First-principles data

Formula & Space group & System & Method & Remark & Formation energy [eV/atom] & measured \\
\hline
Cs$_2$PbMgBr$_6$ & Pmm2, #25 & - & r2SCAN+rVV10 & - & -1.84 & - \\
SnSeTe & - & sheet & PET-OMat-S (machine-learned potential) & - & -0.21 & - \\
Al3PAs2 & Cmc21 & - & rSCAN & - & -0.68 & - \\
ordered Ba$_{0.5}$Ca$_{0.5}$WO$_4$ & I-4, #82 & - & DFT-LDA & - & -3.03 & - \\
ScGaO$_3$ & I4/mcm, #140 & - & DFT (PBEsol) & - & -2.53 & - \\
R-Nb2O5 & C2/m & - & DFT (PBEsol) & doubtful & -2.74 & Nb2O5 (phase not stated): formation enthalpy -1905.8 kJ/mol, or -2.8218 eV/atom \\
ordered CrW$_{0.5}$Mo$_{0.5}$N$_2$ & P3m1, #156 & P3m1 ordering, 14% unlike pairs & DFT-LDA & doubtful: it includes the strain energy of another functional's geometry & -0.77 & - \\
SnGeSb8Se14 & P2/m & - & rev-vdW-DF2 & - & -0.29 & - \\
AlB$_3$N$_2$As$_2$ & P3m1, #156 & - & SevenNet-0 (machine-learned potential) & doubtful: it includes the strain energy of another functional's geometry & 0.12 & - \\
V$_3$PdCu$_3$In & P4mm, #99 & - & SCAN & doubtful: it includes the strain energy of another functional's geometry & 0.00 & - \\
ZrCr$_3$N$_4$ & Cmmm, #65 & - & PET-OMat-S (machine-learned potential) & not the ground state & -0.77 & - \\
RuCuAl$_4$ & P4/mmm, #123 & - & WC & doubtful: it includes the strain energy of another functional's geometry & -0.28 & - \\
CuZnAlSb$_2$ & Pmmm, #47 & - & r2SCAN meta-GGA & doubtful: it includes the strain energy of another functional's geometry & 0.25 & - \\
Cd2SnSe2Te & I4/mmm & - & PET-OMat-S (machine-learned potential) & - & -0.37 & - \\
ordered Cs$_{0.5}$Rb$_{0.5}$GeI$_3$ & Pm, #6 & - & DFT (PBEsol) & - & -0.97 & - \\
Ti4CN3 & Pmmm & - & PET-MAD-S 1.6 (machine-learned potential) & - & -1.79 & - \\
Mo$_4$Nb$_2$N$_3$ & C2/m, #12 & - & MACE-MPA-0 (machine-learned potential) & - & -0.47 & - \\
ordered Si$_{0.5}$Ge$_{0.5}$ & I-4m2, #119 & - & r2SCAN meta-GGA & - & 0.45 & - \\
Hf$_3$GeO$_8$ & P-4m2, #115 & - & DFT (PBE) & doubtful: it includes the strain energy of another functional's geometry & -2.94 & - \\
ZrSe$_2$ & P4$_2$/nmc, #137 & - & DFT (PBEsol) & - & -1.10 & - \\
FeCo$_2$Pd & C2/m, #12 & - & DFT (PBEsol) & - & 0.16 & - \\
CuO & F-43m, #216 & - & SevenNet-l3i5 (machine-learned potential) & - & -0.42 & CuO (monoclinic, C2/c): formation enthalpy -157.3 kJ/mol, or -0.8152 eV/atom \\
KLaRu$_2$Se$_6$ & P4/mmm, #123 & - & DFT (PBEsol) & doubtful: it includes the strain energy of another functional's geometry & -0.58 & - \\
TiTaRuCo & P4mm, #99 & - & DFT (PBE) & - & -0.40 & - \\